| compound | symmetry | case | method | remark | result | measured |
|---|---|---|---|---|---|---|
| NbNiSi | F-43m | (110) surface, 9.8 Å film | MACE-MPA-0 (machine-learned potential) | - | surface energy per unit area 2.08 J m⁻² | - |
| hexagonal Sc6CdIn | P-6m2 | tantalum incorporated on the scandium sublattice (site 2 of 2), 1 out of 18 | DFT-PBE | doubtful: the average over energy may be far from the value at the Fermi level itself, and can even change the other way | N(E) within ~0.4 eV of EF 1.298 states/eV per atom | - |
| monoclinic ordered In0.25Ga0.5Al0.25P | C2 | - | DFT-PBEsol | - | ΔE_mix vs. I-42m In3AlP4 and I-42m Ga3AlP4 9.749 meV/atom | - |
| MoVS4 | P-6m2 | Sb substituting for V, 1 in 4 | DFT (LDA) | - | N(E) within ~0.4 eV of EF 0.340 states/eV per atom; net μ_spin per cell 0.002 Bohr magnetons; maximum local spin moment 0.001 Bohr magnetons | - |
| monoclinic CuAl3 | C2/m | - | DFT-PBEsol | - | N(E) within ~0.2 eV of EF 0.348 states/eV per atom; mean Fermi speed 11.03 10⁵ m/s | - |
| rhombohedral InScGa2O6 | R3 | aluminum incorporated on the scandium sublattice, 1 out of 4 | MACE-MPA-0 (machine-learned potential) | - | substitution energy E_sub 1.54 eV | - |
| Al | Fm-3m | - | DFT (r2SCAN) | - | N(E) within ~0.4 eV of EF 0.375 states/eV per atom; G_VRH 39.14 GPa; Young's modulus (Voigt–Reuss–Hill average) 102.8 GPa; C11 134.6 GPa; C12 70.52 GPa; C44 44.75 GPa | shear modulus = 25 GPa, Young's modulus = 72 GPa (fcc, 293 K), C11 = 108 GPa (fcc), C12 = 62 GPa (fcc, single crystal, 298 K), C44 = 28.3 GPa (fcc, single crystal) |
| tetragonal AgAu | P4/mmm | - | DFT-PBEsol | - | density ρ 15.12 g/cm3; avg. NN distance rNN 2.850 Å; mean nearest-neighbour (NN) distance of silver for a coordination number of 12 2.872 Å; mean nearest-neighbour (NN) distance of gold for a coordination number of 12 2.872 Å | - |
| monoclinic WMo5 | C2/m | (100) slab, film thickness 15.4 Å | rev-vdW-DF2 | - | calculated E_gap 0.00 eV | - |
| triclinic VAsO5 | P-1 | ultrathin sheet, 2-layer-thick film | PBE+D3(BJ) | - | electron affinity χ 7.18 eV | - |
| rhombohedral Bi2FeAlO6 | R3 | - | DFT-PBE | - | ΔHf -1.58 eV/atom | - |
| MgZn2S3 | Cm | (010) surface, 17.2 Å film | DFT (LDA) | - | avg. NN distance rNN 2.291 Å; film thickness (nucleus to nucleus) 15.57 Å; closest atom–atom distance 2.218 Å | - |
| InGaSb2 | Cm | neutral Ga vacancy, 36-atom cell | DFT-PBE | - | N(E) within ~0.4 eV of EF 0.380 states/eV per atom | - |
| monoclinic SbGaSe2Te | Pm | - | PBE+D3(BJ) | - | calculated E_gap 0.00 eV | - |
| BiSbSeTe2 | C2/m | sheet, 1 layer | PBE+D3(BJ) | - | cleavage energy 0.44 J m⁻² | - |
| GaGeTe | - | ultrathin sheet | DFT-PBEsol | - | electron affinity χ 4.04 eV | - |